{"compound": "methylated amorphous SiO2 (a model of SiOCH), with 2.8 Si-CH3 and 1.4 OH per nm²", "system": "reaction O-H* + Ru(EtCp)2 → O-Ru(EtCp)* + EtCpH (Ru(EtCp)2 = bis(ethylcyclopentadienyl)ruthenium) at a full inhibitor layer of octylphosphonic acid (bound by OctPO3H2 + OH* → PC8H18O3* + H2O; 0.7 per nm²), 1.45 nm² cell, gas at 10 Pa", "method": "transition-state theory on r2SCAN+rVV10", "remark": "not checked against measurements; one patch of a glass that a learned potential made; the slab may have a lower form; with estimated vibrations", "log10 of the net rate per site in s⁻¹ at 150 °C, ignoring competing reactions": -23.2, "log10 of the net rate per site in s⁻¹ at 250 °C, ignoring competing reactions": -17.9, "log10 of the net rate per site in s⁻¹ at 350 °C, ignoring competing reactions": -14.4}
{"compound": "amorphous Si3N4 with 4.3 NH2 and 4.3 NH per nm²", "system": "reaction N-H* + B2H6 → N-B2H5* + H2, 1.16 nm² cell, gas at 10 Pa", "method": "transition-state theory on rev-vdW-DF2//r2SCAN+rVV10", "remark": "this method missed its lab check on sticking probabilities; a higher saddle may lie on the way; its edge-sharing tetrahedra may be unusually reactive; one patch of a glass that a learned potential made; other bonds change too; the saddle may be that of another motion; the slab has a lower form; with estimated vibrations", "log10 of the net rate per site in s⁻¹ at 150 °C, ignoring competing reactions": -16.4, "log10 of the net rate per site in s⁻¹ at 250 °C, ignoring competing reactions": -13.0, "log10 of the net rate per site in s⁻¹ at 350 °C, ignoring competing reactions": -10.7, "log10 of the net rate per site in s⁻¹ at 450 °C, ignoring competing reactions": -9.0}
{"compound": "clean tungsten (110) surface", "system": "reaction Hf(OtBu)4 → Hf(OtBu)3* + OtBu* (Hf(OtBu)4 = tetrakis(tert-butoxo)hafnium) at a full inhibitor layer of trimethoxy(propyl)silane (bound by Si(nPr)(OMe)3 → SiC5H13O2* + CH2O* + ½ H2; 2.0 per nm²), 1.48 nm² cell, gas at 10 Pa", "method": "transition-state theory on optB88-vdW//r2SCAN+rVV10", "remark": "not checked against measurements; from a constrained structure, not a true saddle; the final products' energy is unknown; the inhibitors move aside, over an unknown barrier; with estimated vibrations", "log10 of the net rate per site in s⁻¹ at 150 °C, ignoring competing reactions": -46.2, "log10 of the net rate per site in s⁻¹ at 250 °C, ignoring competing reactions": -38.7, "log10 of the net rate per site in s⁻¹ at 350 °C, ignoring competing reactions": -33.7}
{"compound": "clean molybdenum (110) surface", "system": "reaction [C5H7O2]* + Mo(NMe2)4 → NMe2* + [C5H7O2]Mo(NMe2)3* (Mo(NMe2)4 = tetrakis(dimethylamido)molybdenum) at a full inhibitor layer of acetylacetone (enol) (bound by Hacac → C5H7O2* + ½ H2; 3.3 per nm²), less one molecule per cell,, 1.54 nm² cell, gas at 10 Pa", "method": "transition-state theory on rev-vdW-DF2//r2SCAN+rVV10", "remark": "not checked against measurements; an unconfirmed saddle; the product can fall back, so it assumes a further step that takes 1 s; the reference layer relaxed to a lower form; with estimated vibrations", "log10 of the net rate per site in s⁻¹ at 150 °C, ignoring competing reactions": -42.4, "log10 of the net rate per site in s⁻¹ at 250 °C, ignoring competing reactions": -37.6, "log10 of the net rate per site in s⁻¹ at 350 °C, ignoring competing reactions": -34.4}
{"compound": "clean ruthenium (0001) surface", "system": "reaction HfCp(NMe2)3 → C11H22HfN3* + H* (by C-H scission; HfCp(NMe2)3 = (cyclopentadienyl)tris(dimethylamido)hafnium) at a full inhibitor layer of pyridine (bound by pyridine → pyridine*; 2.5 per nm²), 1.57 nm² cell, gas at 10 Pa", "method": "transition-state theory on optB88-vdW//r2SCAN+rVV10", "remark": "not checked against measurements; a product has no bond to the surface, and might desorb; an unconfirmed saddle; assumes that the H is carried off; with estimated vibrations", "log10 of the net rate per site in s⁻¹ at 150 °C, ignoring competing reactions": -6.1, "log10 of the net rate per site in s⁻¹ at 250 °C, ignoring competing reactions": -6.3, "log10 of the net rate per site in s⁻¹ at 350 °C, ignoring competing reactions": -6.4}
{"compound": "amorphous Si2N2O slab bearing NH2 (1.7 nm⁻²), OH (3.4 nm⁻²) and NH (3.4 nm⁻²)", "system": "reaction Ru(tmm)(CO)3 → Ru(tmm)(CO)2* + CO (Ru(tmm)(CO)3 = tricarbonyl(trimethylenemethane)ruthenium), 1.18 nm² cell, gas at 10 Pa", "method": "transition-state theory on rev-vdW-DF2//r2SCAN+rVV10", "remark": "this method missed its lab check on sticking probabilities; its edge-sharing tetrahedra may be unusually reactive; one patch of a glass that a learned potential made; the slab has a lower form; with estimated vibrations", "log10 of the net rate per site in s⁻¹ at 150 °C, ignoring competing reactions": -13.0, "log10 of the net rate per site in s⁻¹ at 250 °C, ignoring competing reactions": -10.5, "log10 of the net rate per site in s⁻¹ at 350 °C, ignoring competing reactions": -8.8, "log10 of the net rate per site in s⁻¹ at 450 °C, ignoring competing reactions": -7.6}
{"compound": "a-HfO2 with a surface OH coverage of 6.7 per nm²", "system": "reaction O-[C3H9Si]* + Hf(MeCp)2Me(OMe) → O-Hf(MeCp)2(OMe)* + [C3H9Si]Me (Hf(MeCp)2Me(OMe) = methoxo(methyl)bis(methylcyclopentadienyl)hafnium) at a full inhibitor layer of (dimethylamino)trimethylsilane (bound by SiMe3(NMe2) + H* → SiC3H9* + C2H7N; 2.5 per nm²), 1.19 nm² cell, gas at 10 Pa", "method": "transition-state theory on r2SCAN+rVV10", "remark": "not checked against measurements; a higher saddle may lie on the way; a spectator ligand has slipped on or left its metal; an unconfirmed saddle; one patch of a glass that a learned potential made; with estimated vibrations", "log10 of the net rate per site in s⁻¹ at 150 °C, ignoring competing reactions": -38.7, "log10 of the net rate per site in s⁻¹ at 250 °C, ignoring competing reactions": -32.1, "log10 of the net rate per site in s⁻¹ at 350 °C, ignoring competing reactions": -27.6}
{"compound": "a-WO3 with 4.1 OH/nm² (W native oxide model)", "system": "reaction Ru(cymene)(chd) → C16H21Ru* + H* (by C-H scission; Ru(cymene)(chd) = (1,3-cyclohexadiene)(p-cymene)ruthenium), 1.46 nm² cell, gas at 10 Pa", "method": "transition-state theory on r2SCAN+rVV10", "remark": "this method missed its lab check on sticking probabilities; a lower path may exist; an electron probably moves on adsorption; one patch of a glass that a learned potential made; the adsorbed molecule is an ion; the product can fall back, so it assumes a further step that takes 1 s; with estimated vibrations", "log10 of the net rate per site in s⁻¹ at 150 °C, ignoring competing reactions": -16.5, "log10 of the net rate per site in s⁻¹ at 250 °C, ignoring competing reactions": -16.4, "log10 of the net rate per site in s⁻¹ at 350 °C, ignoring competing reactions": -16.3, "log10 of the net rate per site in s⁻¹ at 450 °C, ignoring competing reactions": -16.2}
{"compound": "a-Al2O3 with a surface OH coverage of 7.2 per nm²", "system": "reaction HCOOH → O2CH* + H* (by O-H scission), 1.11 nm² cell, gas at 10 Pa", "method": "transition-state theory on ωB97M-V//r2SCAN+rVV10", "remark": "r2SCAN+rVV10 missed its lab check on sticking probabilities; includes a surface proton's move; one patch of a glass that a learned potential made; the product can fall back, so it assumes a further step that takes 1 s; the slab has a lower form; with estimated vibrations", "log10 of the net rate per site in s⁻¹ at 150 °C, ignoring competing reactions": 2.3, "log10 of the net rate per site in s⁻¹ at 250 °C, ignoring competing reactions": 0.1, "log10 of the net rate per site in s⁻¹ at 350 °C, ignoring competing reactions": -2.1, "log10 of the net rate per site in s⁻¹ at 450 °C, ignoring competing reactions": -3.7}
{"compound": "clean (100)-oriented TiN surface", "system": "reaction [C4H12NSi]* + Mo(NMe2)4 → NMe2* + [C4H12NSi]Mo(NMe2)3* (Mo(NMe2)4 = tetrakis(dimethylamido)molybdenum) at a full inhibitor layer of bis(dimethylamino)dimethylsilane (bound by SiMe2(NMe2)2 → SiC4H12N* + C2H6N*; 1.1 per nm²), 1.78 nm² cell, gas at 10 Pa", "method": "transition-state theory on rev-vdW-DF2//r2SCAN+rVV10", "remark": "not checked against measurements; a higher saddle may lie on the way; from a constrained structure, not a true saddle; its electronic state is in doubt; with estimated vibrations", "log10 of the net rate per site in s⁻¹ at 150 °C, ignoring competing reactions": -49.6, "log10 of the net rate per site in s⁻¹ at 250 °C, ignoring competing reactions": -41.4, "log10 of the net rate per site in s⁻¹ at 350 °C, ignoring competing reactions": -35.8}
{"compound": "Cu2O(100) with 5.6 bridging OH per 100 Å² (model for the native oxide on copper)", "system": "reaction Ru(EtCp)2 → C14H17Ru* + H* (by C-H scission, and then H2O leaves to the gas; Ru(EtCp)2 = bis(ethylcyclopentadienyl)ruthenium) at a full inhibitor layer of aniline (bound by aniline + OH* → C6H6N* + H2O; 4.2 per nm²), less one molecule per cell,, 1.43 nm² cell, gas at 10 Pa", "method": "transition-state theory on rev-vdW-DF2//r2SCAN+rVV10", "remark": "not checked against measurements; an unconfirmed saddle; with estimated vibrations", "log10 of the net rate per site in s⁻¹ at 150 °C, ignoring competing reactions": -15.3, "log10 of the net rate per site in s⁻¹ at 250 °C, ignoring competing reactions": -11.8, "log10 of the net rate per site in s⁻¹ at 350 °C, ignoring competing reactions": -9.5}
{"compound": "amorphous MoO3 with an OH density of 4.1 nm⁻², as a model of native Mo oxide", "system": "reaction O-H* + HfCp2Cl2 → O-Hf(C5H5)2Cl* + HCl (HfCp2Cl2 = dichlorobis(cyclopentadienyl)hafnium), 1.46 nm² cell, gas at 10 Pa", "method": "transition-state theory on rev-vdW-DF2//r2SCAN+rVV10", "remark": "this method missed its lab check on sticking probabilities; from a constrained structure, not a true saddle; one patch of a glass that a learned potential made; with estimated vibrations", "log10 of the net rate per site in s⁻¹ at 150 °C, ignoring competing reactions": 4.1, "log10 of the net rate per site in s⁻¹ at 250 °C, ignoring competing reactions": 4.1, "log10 of the net rate per site in s⁻¹ at 350 °C, ignoring competing reactions": 4.0, "log10 of the net rate per site in s⁻¹ at 450 °C, ignoring competing reactions": 3.9}
{"compound": "bare Cu(111)", "system": "reaction Ru(EtCp)2 → Ru(EtCp)* + EtCp* (Ru(EtCp)2 = bis(ethylcyclopentadienyl)ruthenium), 0.88 nm² cell, gas at 10 Pa", "method": "transition-state theory on optB88-vdW//r2SCAN+rVV10", "remark": "r2SCAN+rVV10 missed its lab check on sticking probabilities; crowded by its periodic images; from a constrained structure, not a true saddle; the product can fall back, so it assumes a further step that takes 1 s; with estimated vibrations", "log10 of the net rate per site in s⁻¹ at 150 °C, ignoring competing reactions": -8.3, "log10 of the net rate per site in s⁻¹ at 250 °C, ignoring competing reactions": -8.7, "log10 of the net rate per site in s⁻¹ at 350 °C, ignoring competing reactions": -9.3, "log10 of the net rate per site in s⁻¹ at 450 °C, ignoring competing reactions": -9.7}
{"compound": "amorphous Ta2O5 with 4.7 OH per nm²", "system": "reaction O-H* + MoO2Cl2 → O-MoO2Cl* + HCl at a full inhibitor layer of aniline (bound by aniline + OH* → C6H6N* + H2O; 3.9 per nm²), less one molecule per cell,, 1.27 nm² cell, gas at 10 Pa", "method": "transition-state theory on HSE06-D3(BJ)//r2SCAN+rVV10", "remark": "not checked against measurements; one patch of a glass that a learned potential made; the slab has a lower form; with estimated vibrations", "log10 of the net rate per site in s⁻¹ at 250 °C, ignoring competing reactions": 0.2, "log10 of the net rate per site in s⁻¹ at 400 °C, ignoring competing reactions": 0.0, "log10 of the net rate per site in s⁻¹ at 550 °C, ignoring competing reactions": -0.1}
{"compound": "Ru(0001) surface covered by disordered RuO2 with 3.8 OH/nm² (Ru native-oxide model)", "system": "reaction Hf(NMe2)4 → C8H23HfN4* + H* (by C-H scission; Hf(NMe2)4 = tetrakis(dimethylamido)hafnium), 1.57 nm² cell, gas at 10 Pa", "method": "transition-state theory on optB88-vdW//r2SCAN+rVV10", "remark": "r2SCAN+rVV10 missed its lab check on sticking probabilities; a structure isn't fully relaxed; includes a change of the surface's moments; includes a rearrangement of the surface; its electronic state is in doubt; one patch of a glass that a learned potential made; other bonds change too; the product can fall back, so it assumes a further step that takes 1 s; with estimated vibrations", "log10 of the net rate per site in s⁻¹ at 150 °C, ignoring competing reactions": -2.0, "log10 of the net rate per site in s⁻¹ at 250 °C, ignoring competing reactions": -1.5, "log10 of the net rate per site in s⁻¹ at 350 °C, ignoring competing reactions": -1.2, "log10 of the net rate per site in s⁻¹ at 450 °C, ignoring competing reactions": -1.0}
{"compound": "clean C54-TiSi2(001)", "system": "reaction Ru(tmm)(CO)3 → Ru(tmm)(CO)2* + CO* (Ru(tmm)(CO)3 = tricarbonyl(trimethylenemethane)ruthenium) at a full inhibitor layer of butanethiol (bound by BuSH → C4H9S* + H*; 5.1 per nm²), 1.57 nm² cell, gas at 10 Pa", "method": "transition-state theory on r2SCAN+rVV10", "remark": "not checked against measurements; a surface atom is drawn up, over an unknown barrier; from a constrained structure, not a true saddle; other bonds change too; the final products' energy is unknown; the slab has a lower form; with estimated vibrations", "log10 of the net rate per site in s⁻¹ at 150 °C, ignoring competing reactions": -44.7, "log10 of the net rate per site in s⁻¹ at 250 °C, ignoring competing reactions": -36.6, "log10 of the net rate per site in s⁻¹ at 350 °C, ignoring competing reactions": -31.0}
{"compound": "a-TiO2 with a surface OH coverage of 4.1 per nm²", "system": "reaction [C2H5O]* + MoO2Cl2 → Cl* + [C2H5O]MoO2Cl at a full inhibitor layer of ethanol (bound by EtOH + OH* → C2H5O* + H2O; 4.1 per nm²), less one molecule per cell,, 1.46 nm² cell, gas at 10 Pa", "method": "transition-state theory on HSE06-D3(BJ)//r2SCAN+rVV10", "remark": "not checked against measurements; in the adsorbed product the ligand only bridges to the surface; no saddle was found; one patch of a glass that a learned potential made; the products lie above the transition state; with estimated vibrations", "log10 of the net rate per site in s⁻¹ at 250 °C, ignoring competing reactions": 4.1, "log10 of the net rate per site in s⁻¹ at 400 °C, ignoring competing reactions": 4.1, "log10 of the net rate per site in s⁻¹ at 550 °C, ignoring competing reactions": 4.1}